Computed values

## BaHfAsPO8 (Cm), ε_biax = +2.4% in the (100) plane
PET-OMat-S (machine-learned potential) results
cell volume per atom: 16.5 Å³/atom

## HfPd2NiGe2 (P-4m2)
PBEsol results
DOS within ~0.2 eV of EF: 0.629 states/eV per atom

## BaCu2O2 (I41/amd), ε_[100] = +2%, uniaxial
rigid-ion Morse (force field) results
ΔE vs. the undeformed cell: 1.562 meV atom⁻¹
uniaxial stress (+ tensile, − compressive): 1.517 GPa

## YGe2 (I4/mmm)
HSE06 results
remark: doubtful: it includes the strain energy of another functional's geometry
energy per atom referenced to the AlB2-type structure: 136.4 meV atom⁻¹

## HfZr2S2Te3Se (P1), Cm ordering, 31% unlike pairs
rVV10 results
DOS within ~0.4 eV of EF: 0.234 states/eV per atom
energy relative to the Cm ordering with 44% unlike pairs: 2.753 meV atom⁻¹

## Cs3K2AuAs2 (R-3m)
HSE06 results
formation energy from the elements: -0.45 eV/atom

## Pb5Ge6C (Pm)
HSE06 results
formation energy from the elements: 0.41 eV/atom

## LiZnIn (C2/m)
PBEsol results
formation energy from the elements: -0.18 eV/atom

## Co3Ni4 (I4/mmm)
PET-OMat-S (machine-learned potential) results
stiffness matrix element C44: 136.2 GPa
νH: 0.278
longitudinal wave speed cL in a polycrystal: 5.913 km/s
transverse elastic wave velocity in the polycrystal: 3.281 km/s
Debye temperature from elastic constants: 492.4 K

## NiPd2CuSn4 (C2/m)
HSE06 results
cell volume per atom: 18.9 Å³/atom

## NbSi2C3 (P3m1)
MS2 results
remark: doubtful: it includes the strain energy of another functional's geometry
formation energy from the elements: -0.04 eV/atom

## Rh3Cu2 (R-3m)
MACE-MPA-0 (machine-learned potential) results
remark: without LO-TO splitting
highest optical phonon frequency at Γ: 228 cm-1

## 87R-SiC (R3m), ε_[1-100] = -0.75%, uniaxial
HSE06 results
calculated min. direct gap: 4.087 eV
ΔE vs. the undeformed cell: 0.902 meV atom⁻¹
uniaxial stress (+ tensile, − compressive): -3.755 GPa
experiment: unstrained SiC (3C, F-43m): smallest direct gap 6.0 eV (298 K)

## Au7Cu2 (P-31m)
LDA (VWN) results
DOS within ~0.2 eV of EF: 0.277 states/eV per atom

## MnPtCoGe (F-43m)
r2SCAN results
formation energy from the elements: -0.37 eV/atom

## C6H3F3 (C2/c), at a pressure of 4.5 GPa
HSE06+D3(BJ) results
electron effective mass m*: 2.67 m_0